Simulation summary

With r2SCAN, we obtain for monoclinic VTaO₅ (P2₁/m, monoclinic) (+1.5% isotropic strain within the (010) plane) (remark: doubtful) a mean electron effective mass of 2.49 m_e. With PBE, we obtain for tetragonal AlGaP₂ (P4̄m2, tetragonal) (uniaxial [100] strain of -0.75%) (remark: without LO-TO splitting) a highest zone-center phonon frequency of 426 cm-1.